Relaxed structures from a DFT study of SiCl4 adsorbed on Si-terminated MnP-type RhSi(011) (axes b < a < c) precovered with 3.8 CH2CHCH2 per nm²

They can include metastable forms and reference structures, such as a clean host or a free molecule. Learned potentials proposed many of the starting structures, and made any amorphous part.

A slab (C18H30Rh48Si48), relaxed in rev-vdW-DF2 with the first 48 atoms held:
144
Lattice="13.2151 0 0 -5.5688 11.9845 0 0 0 27.5" pbc="T T F"
Si 12.645 1.027 6
Si 5.431 1.414 6
Si 7.949 4.023 6
Si 0.735 4.41 6
Si 3.253 7.019 6
Si 9.255 7.406 6
Si -1.443 10.016 6
Si 4.559 10.403 6
Rh 10.353 0.718 6.726
Rh 1.421 2.201 6.726
Rh 5.657 3.714 6.726
Rh 9.94 5.197 6.726
Rh 0.961 6.71 6.726
Rh 5.244 8.194 6.726
Rh -3.735 9.707 6.726
Rh 0.548 11.19 6.726
Rh 3.475 0.243 6.992
Rh 7.711 1.756 6.992
Rh -1.221 3.239 6.992
Rh 3.015 4.752 6.992
Rh 7.298 6.235 6.992
Rh -1.681 7.748 6.992
Rh 2.602 9.231 6.992
Rh 6.838 10.744 6.992
Si 3.701 2.543 7.718
Si 9.702 2.93 7.718
Si -0.995 5.539 7.718
Si 5.006 5.926 7.718
Si 7.524 8.535 7.718
Si 0.31 8.922 7.718
Si 2.828 11.531 7.718
Si -4.386 11.918 7.718
Si 0.161 2.173 8.795
Si 6.162 2.559 8.795
Si 8.68 5.169 8.795
Si 1.466 5.556 8.795
Si 3.984 8.165 8.795
Si -3.23 8.552 8.795
Si -0.712 11.161 8.795
Si 5.289 11.548 8.795
Rh 6.848 0.35 9.521
Rh 11.084 1.863 9.521
Rh 2.152 3.346 9.521
Rh 6.388 4.859 9.521
Rh -2.544 6.343 9.521
Rh 1.692 7.856 9.521
Rh 5.975 9.339 9.521
Rh -3.004 10.852 9.521
Rh 4.237 1.402 9.72
Rh 8.452 2.969 9.742
Rh 3.754 5.937 9.746
Rh 8.068 7.389 9.696
Rh -0.951 8.925 9.731
Rh 3.379 10.405 9.743
Rh 7.564 11.925 9.716
Rh -0.454 4.417 9.771
Si 5.783 7.066 10.432
Si 9.091 0.755 10.458
Si 1.947 1.079 10.478
Si 4.465 3.67 10.543
Si 10.456 4.079 10.548
Si -0.275 6.705 10.538
Si 8.257 9.713 10.452
Si 1.059 10.081 10.467
Si 5.642 0.471 11.713
Si 11.637 0.813 11.692
Si 0.91 3.406 11.706
Si 6.916 3.772 11.698
Si 9.485 6.365 11.665
Si 2.187 6.744 11.657
Si 4.775 9.356 11.671
Si -2.441 9.812 11.725
Rh 7.097 6.152 12.139
Rh 3.303 0.186 12.204
Rh 7.725 1.542 12.212
Rh 3.009 4.513 12.164
Rh -1.666 7.579 12.236
Rh 2.41 9.126 12.155
Rh 6.843 10.544 12.17
Rh -1.428 3.163 12.282
Rh 0.666 1.125 12.426
Rh 4.431 7.104 12.397
Rh 8.841 8.563 12.377
Rh -0.185 10.168 12.447
Rh 4.134 11.498 12.391
Rh 9.117 4.114 12.601
Rh 0.302 5.547 12.623
Rh 5.021 2.626 12.721
Si 6.583 8.294 13.165
Si 1.867 11.278 13.222
Si 9.917 1.907 13.259
Si 2.65 2.294 13.291
Si 5.181 5.005 13.261
Si -1.991 5.367 13.308
Si 0.503 8.018 13.262
Si -4.197 10.9 13.267
H 8.407 6.098 14.44
H 2.316 5.867 14.48
C 4.091 11.685 14.636
H 5.162 0.496 14.653
H 7.238 3.948 14.687
C 8.99 5.201 14.687
C 1.264 6.024 14.734
C 4.788 7.259 14.674
C 5.441 1.544 14.788
H 0.864 3.902 14.801
C 8.32 3.996 14.814
H 4.794 10.853 14.75
C 0.457 4.907 14.891
H 3.786 7.663 14.857
C 10.205 1.048 14.975
H 6.498 1.748 14.961
C 4.991 5.811 15.029
C 5.918 8.193 14.966
C 2.663 11.365 14.996
H 11.297 1.028 15.117
C 4.501 2.494 15.123
C 10.422 5.41 15.063
C 0.85 7.424 15.059
C 3.023 2.267 15.189
C -4.115 10.774 15.196
H 5.592 9.184 15.316
H 8.776 3.179 15.372
H -0.471 4.998 15.449
H 4.867 3.45 15.496
H 4.1 5.391 15.523
H 8.248 10.151 15.514
H 2.573 10.369 15.46
H -1.936 10.838 15.522
H 2.771 1.284 15.612
H -2.623 6.357 15.597
H -0.087 7.455 15.636
H 1.627 8.001 15.582
H -4.303 11.804 15.552
H 7.77 0.133 15.655
H 10.786 4.563 15.667
H 5.87 5.656 15.678
H 6.662 7.786 15.67
C -2.834 10.241 15.728
H 2.517 3.049 15.77
H 9.727 1.516 15.851
C -2.698 9.087 16.391
H -3.562 8.455 16.615
H -1.725 8.744 16.746
